Simulation summary

## zinc-blende GaAs (F-43m), Si on As's site, charge -1
PBEsol results
silicon–gallium distance for the 4 closest gallium neighbors: 2.38 angstrom
Si–Ga stretching force constant for the 4 nearest Ga neighbors: 7.6 eV/Å²